Simulation summary

rVV10 run on TiNi2Te3 [P21/m], neutral Ti-on-Ni antisite (8-fold site), 24-atom cell finished: DOS within ~0.4 eV of EF = 0.681 states/eV per atom
DFT-HSE06 run on NiCu5Al4 [P3m1], Sn substituting for Al (site 1 of 4), 25% Sn (remark: doubtful: the cells may be in different spin or electronic states, so their differences needn't come from the stated change) finished: DOS within ~0.4 eV of EF = 0.285 states/eV per atom
HISS run on MnCo2Sn [Fm-3m] (remark: doubtful: the run may have ended in a false, metastable or unconverged electronic or spin state) finished: DOS within ~0.4 eV of EF = 0.338 states/eV per atom, spin polarisation in the vicinity of the Fermi level = -49.17 %, maximum site-projected spin moment = 4.332 μB [observed: ordered moment 4 μB (L2_1, for Mn)]
DFT-PBEsol run on RuPt14Pd [P4/mmm] finished: DOS within ~0.4 eV of EF = 1.464 states/eV per atom
DFT-PBEsol run on Ga6Al2N7P [P3m1], As-on-N substitution (site 3 of 7), 14.3% As substitution finished: DOS within ~0.4 eV of EF = 0.118 states/eV per atom
optB88-vdW run on W6PdIr [Pm-3] finished: DOS within ~0.4 eV of EF = 0.997 states/eV per atom
DFT-HSE06 run on CaMg4Ge3 [P4/mmm] finished: DOS within ~0.4 eV of EF = 0.134 states/eV per atom
MS-PBEl run on Y6PdIn2 [P-62m], Lu substituting for Y (14-fold site), 1 in 18 finished: DOS within ~0.4 eV of EF = 1.334 states/eV per atom
DFT-PBEsol run on NiAuSn6 [C2/m] (remark: doubtful) finished: DOS within ~0.4 eV of EF = 0.462 states/eV per atom
DFT-PBEsol run on SrCrNiP2 [I-4m2], neutral C interstitial, simulation box of 25 atoms finished: DOS within ~0.4 eV of EF = 0.612 states/eV per atom
DFT-PBEsol run on Ag3SbTe4 [C2/m], As-on-Te substitution (next to 4 Ag and 2 Sb), 1 in every 12 substituted finished: DOS within ~0.4 eV of EF = 0.448 states/eV per atom
rVV10 run on Ge2BiInTe5 [P3m1], neutral Te monovacancy (site 4 of 5), simulation box of 36 atoms finished: DOS within ~0.4 eV of EF = 0.353 states/eV per atom
DFT-HSE06 run on BaPt2As2 [I4/mmm], neutral H interstitial, 25-atom cell finished: DOS within ~0.4 eV of EF = 0.350 states/eV per atom
DFT-r2SCAN run on Pd2Te3 [R-3c], S substituting for Te, 1 in 18 (remark: doubtful: it relaxed to a cell whose proportions differ from the given one's by over 8%) finished: DOS within ~0.4 eV of EF = 0.515 states/eV per atom
DFT-r2SCAN run on ordered Sb2Se0.5Te2.5 [Imm2] finished: DOS within ~0.4 eV of EF = 0.578 states/eV per atom
DFT-PBEsol run on hcp In finished: DOS within ~0.4 eV of EF = 0.460 states/eV per atom
DFT-PBEsol run on Pd5Al3 [P6_3/mcm], neutral Al self-interstitial, simulation box of 32 atoms (remark: doubtful: the average over energy may be far from the value at the Fermi level itself, and can even change the other way) finished: DOS within ~0.4 eV of EF = 0.293 states/eV per atom
DFT-PBEsol run on Sc3PTe [P-1] finished: DOS within ~0.4 eV of EF = 0.814 states/eV per atom
DFT-HSE06 run on Mo3Cr2N5 [P-6m2] finished: DOS within ~0.4 eV of EF = 0.552 states/eV per atom
DFT-PBEsol run on Au3InSnBi [R3], neutral Au monovacancy, simulation box of 24 atoms finished: DOS within ~0.4 eV of EF = 0.418 states/eV per atom
r2SCAN+rVV10 run on Zr2PdAl [P4/mmm], Ta-on-Zr substitution, 1 in every 16 substituted finished: DOS within ~0.4 eV of EF = 0.685 states/eV per atom
r2SCAN+SOC run on Ti3Sn [Pm-3n], Cd-on-Sn substitution, 1 in every 8 substituted finished: DOS within ~0.4 eV of EF = 1.395 states/eV per atom
WC run on BaGa2Ge2 [Cmcm] finished: DOS within ~0.4 eV of EF = 0.202 states/eV per atom
DFT (LDA) run on TiPt8 [I4/mmm] finished: DOS within ~0.4 eV of EF = 0.842 states/eV per atom
DFT-PBEsol run on CaMg14Hf [P4/mmm] finished: DOS within ~0.4 eV of EF = 0.575 states/eV per atom
r2SCAN+rVV10 run on Ca6Cu2N4SO [I4/mmm] finished: DOS within ~0.4 eV of EF = 0.470 states/eV per atom
vdW-DF3-opt1 run on YSc4 [I4/mmm], neutral Y monovacancy, simulation box of 25 atoms (remark: doubtful: the result may owe much to the strain of another method's geometry) finished: DOS within ~0.4 eV of EF = 1.922 states/eV per atom
DFT-r2SCAN run on Au3SnSb2 [I4/mmm], neutral Sb-on-Au antisite (next to 5 Sb and 1 Sn), 30-atom cell finished: DOS within ~0.4 eV of EF = 0.411 states/eV per atom
DFT-PBEsol run on Ba4Mg4Ag4Al3Ga [R3m] finished: DOS within ~0.4 eV of EF = 0.655 states/eV per atom, enthalpy of mixing ΔH_mix from the R3m end members BaMgAgGa and BaMgAgAl = 0.133 meV per atom
WC run on Au4In3Sb [Pmm2], Hg substituting for Au (next to 2 Au, 3 In and 4 Sb), 1 in 16 finished: DOS within ~0.4 eV of EF = 0.343 states/eV per atom
DFT-r2SCAN run on Co3Ni4 [I4/mmm], Zn substituting for Co (next to 4 Co and 8 Ni), 16.7% Zn finished: DOS within ~0.4 eV of EF = 0.944 states/eV per atom, spin polarisation in the vicinity of the Fermi level = -69.18 %, total spin moment per cell = 14.27 μB, maximum site-projected spin moment = 1.963 μB
optB88-vdW run on HfZrTiIn [Pmmm] finished: DOS within ~0.4 eV of EF = 1.104 states/eV per atom